the gas-phase dissociative ionization e⁻ + Hf(NCO) → Hf + NCO⁺ + 2 e⁻ was studied in PBE0-D3(BJ)//ωB97X-D3(BJ) (remark: not checked against measurements; an atom's spin-orbit lowering may be too small), where its reaction threshold energy from thermochemistry at 0 K equals 16.96 eV.
the gas-phase electron–GaF2(NH2) collision process yielding the GaF(NH2)⁺ fragment ion, a neutral F atom and 2 free electrons was studied in ωB97M-V//ωB97X-D3(BJ) (remark: not checked against measurements), where its reaction threshold energy from thermochemistry at 0 K equals 13.22 eV.
the gas-phase dissociative ionization e⁻ + RuOBr2 → RuOBr⁺ + Br + 2 e⁻ was studied in B2GP-PLYP-D3(BJ)//ωB97X-D3(BJ) (remark: not checked against measurements; a ground state's spin is unsure), where its reaction threshold energy from thermochemistry at 0 K equals 12.01 eV.
the gas-phase EI fragmentation MoH2F2 + e⁻ → [MoH2F]⁺ (rearrangement ion) + F + 2e⁻ was studied in PBE0-D3(BJ)//ωB97X-D3(BJ) (remark: not checked against measurements; a ground state's spin is unsure), where its reaction threshold energy from thermochemistry at 0 K equals 13.44 eV.
the process e⁻ + TaF4(OH) → TaF4 + OH⁻ (dissociative attachment, gas phase) was studied in r2SCAN-D4//ωB97X-D3(BJ) (remark: not checked against measurements), where its reaction threshold energy from thermochemistry at 0 K equals 3.38 eV.
CF3⁻ formation through loss of neutral C2H5 in DEA to gaseous CF3CH2CH3 (parent molecule: 1,1,1-trifluoropropane) was studied in CCSD(T)//ωB97X-D3(BJ) (remark: not checked against measurements), where its reaction threshold energy from thermochemistry at 0 K equals 2.58 eV.
the gas-phase ion-pair formation e⁻ + GaMe(dmae) → Ga(dmae)⁺ + CH3⁻ + e⁻ (dmae: 2-dimethylaminoethoxo) was studied in PBE0-D3(BJ)//ωB97X-D3(BJ) (remark: not checked against measurements), where its reaction threshold energy from thermochemistry at 0 K equals 8.61 eV.
the gas-phase electron–AlF2Cl collision process yielding the AlF2⁺ fragment ion, a neutral Cl atom and 2 free electrons was studied in r2SCAN-D4//ωB97X-D3(BJ) (remark: not checked against measurements), where its reaction threshold energy from thermochemistry at 0 K equals 13.70 eV.
the gas-phase dissociative electron attachment e⁻ + InMeBr2 → InMeBr⁻ + Br was studied in B2GP-PLYP-D3(BJ)//ωB97X-D3(BJ) (remark: not checked against measurements), where its reaction threshold energy from thermochemistry at 0 K equals 1.25 eV.
Within B2GP-PLYP-D3(BJ)//ωB97X-D3(BJ), the gas-phase EI fragmentation pathway SbClBr2 + e⁻ → SbClBr + Br⁺ + 2e⁻ (remark: not checked against measurements) is found to have a reaction threshold energy from thermochemistry at 0 K of 14.44 eV.
gas-phase negative ion formation via e⁻ + GeBrI → GeI + Br⁻ was studied in CCSD(T)//ωB97X-D3(BJ) (remark: not checked against measurements), where its reaction threshold energy from thermochemistry at 0 K equals 0.03 eV.
the electron-induced cleavage of a free Mn(OH)(CO)3 molecule into neutral Mn(OH)(CO)2, the CO⁺ fragment ion and 2 outgoing electrons was studied in B2GP-PLYP-D3(BJ)//ωB97X-D3(BJ) (remark: not checked against measurements; a ground state's spin is unsure; spin-contaminated), where its reaction threshold energy from thermochemistry at 0 K equals 16.37 eV.
Within B2GP-PLYP-D3(BJ)//ωB97X-D3(BJ), the dipolar dissociation (DD) channel e⁻ + FNO → O⁻ + [NF]⁺ + e⁻ (gas phase) (remark: not checked against measurements) is found to have a reaction threshold energy from thermochemistry at 0 K of 16.54 eV.
the gas-phase dissociative electron attachment e⁻ + GeMe3(NEtMe) → GeMe2(NEtMe) + CH3⁻ was studied in PBE0-D3(BJ)//ωB97X-D3(BJ) (remark: not checked against measurements), where its reaction threshold energy from thermochemistry at 0 K equals 3.23 eV.
Within B2GP-PLYP-D3(BJ)//ωB97X-D3(BJ), the gas-phase dissociative ionization e⁻ + SnCl3(NEt2) → SnCl3⁺ + NEt2 + 2 e⁻ (remark: not checked against measurements) is found to have a reaction threshold energy from thermochemistry at 0 K of 11.28 eV.
the dipolar dissociation (DD) channel e⁻ + VOBr3 → Br⁻ + [VOBr2]⁺ + e⁻ (gas phase) was studied in B2GP-PLYP-D3(BJ)//ωB97X-D3(BJ) (remark: not checked against measurements), where its reaction threshold energy from thermochemistry at 0 K equals 8.94 eV.
Within PBE0-D3(BJ)//ωB97X-D3(BJ), the gas-phase EI fragmentation pathway CH2CHO + e⁻ → CHCHO + H⁺ + 2e⁻ (parent molecule: vinoxy radical) (remark: not checked against measurements; a species has a lower, rearranged form) is found to have a reaction threshold energy from thermochemistry at 0 K of 18.22 eV.
the gas-phase electron–SnFI2 collision process yielding the SnFI⁺ fragment ion, a neutral I atom and 2 free electrons was studied in ωB97M-V//ωB97X-D3(BJ) (remark: not checked against measurements), where its reaction threshold energy from thermochemistry at 0 K equals 9.86 eV.
Within B2GP-PLYP-D3(BJ)//ωB97X-D3(BJ), the gas-phase ion-pair formation e⁻ + Mo(O)MeCl → MoMeCl⁺ + O⁻ + e⁻ (remark: not checked against measurements) is found to have a reaction threshold energy from thermochemistry at 0 K of 13.51 eV.
Within ωB97M-V//ωB97X-D3(BJ), the gas-phase ion-pair formation e⁻ + MgH(OMe) → MgH⁺ + OCH3⁻ + e⁻ (remark: not checked against measurements) is found to have a reaction threshold energy from thermochemistry at 0 K of 9.55 eV.
the gas-phase dissociative ionization e⁻ + InMe2(PH3) → InMe2⁺ + PH3 + 2 e⁻ was studied in r2SCAN-D4//ωB97X-D3(BJ) (remark: not checked against measurements), where its reaction threshold energy from thermochemistry at 0 K equals 6.18 eV.
Within r2SCAN-D4//ωB97X-D3(BJ), the gas-phase DEA channel Ge(NH2) + e⁻ → Ge⁻ + NH2 (remark: not checked against measurements) is found to have a reaction threshold energy from thermochemistry at 0 K of 2.17 eV.
Within PBE0-D3(BJ)//ωB97X-D3(BJ), the gas-phase dissociative ionization e⁻ + PCl2(OtBu) → PCl(OtBu) + Cl⁺ + 2 e⁻ (remark: not checked against measurements) is found to have a reaction threshold energy from thermochemistry at 0 K of 16.41 eV.
the gas-phase dissociative electron attachment e⁻ + ScHEt2 → ScHEt⁻ + C2H5 was studied in B2GP-PLYP-D3(BJ)//ωB97X-D3(BJ) (remark: not checked against measurements), where its reaction threshold energy from thermochemistry at 0 K equals 2.27 eV.
Within r2SCAN-D4//ωB97X-D3(BJ), the gas-phase dissociative electron attachment e⁻ + Rh(EtCp)(C2H4) → Rh(C2H4) + EtCp⁻ (remark: not checked against measurements) is found to have a reaction threshold energy from thermochemistry at 0 K of 1.72 eV.
the gas-phase dissociative electron attachment e⁻ + AlH2(nPr) → AlH(nPr) + H⁻ was studied in B2GP-PLYP-D3(BJ)//ωB97X-D3(BJ) (remark: not checked against measurements), where its reaction threshold energy from thermochemistry at 0 K equals 2.99 eV.
the reaction Mn(OH)(g) + e⁻ → Mn⁺(g) + OH⁻(g) + e⁻ was studied in r2SCAN-D4//ωB97X-D3(BJ) (remark: not checked against measurements), where its reaction threshold energy from thermochemistry at 0 K equals 9.15 eV.
Within ωB97M-V//ωB97X-D3(BJ), the gas-phase dissociative ionization e⁻ + TiF4(py) → TiF4⁺ + pyridine + 2 e⁻ (py: pyridine) (remark: not checked against measurements) is found to have a reaction threshold energy from thermochemistry at 0 K of 15.22 eV.
Within B2GP-PLYP-D3(BJ)//ωB97X-D3(BJ), the gas-phase dissociative ionization e⁻ + Et2S → CH3CH2SCH2CH2 + H⁺ + 2 e⁻ (parent molecule: diethyl sulfide) (remark: not checked against measurements) is found to have a reaction threshold energy from thermochemistry at 0 K of 17.74 eV.
the process e⁻ + SnH2(OH) → SnH2 + OH⁻ (dissociative attachment, gas phase) was studied in PBE0-D3(BJ)//ωB97X-D3(BJ) (remark: not checked against measurements), where its reaction threshold energy from thermochemistry at 0 K equals 1.14 eV.
Within PBE0-D3(BJ)//ωB97X-D3(BJ), the gas-phase dissociative ionization e⁻ + AlH3(NEtMe2) → AlH3⁺ + NEtMe2 + 2 e⁻ (remark: not checked against measurements) is found to have a reaction threshold energy from thermochemistry at 0 K of 11.57 eV.
Within r2SCAN-D4//ωB97X-D3(BJ), the gas-phase ion-pair formation e⁻ + SeH(NH2) → SeH⁻ + NH2⁺ + e⁻ (remark: not checked against measurements) is found to have a reaction threshold energy from thermochemistry at 0 K of 11.16 eV.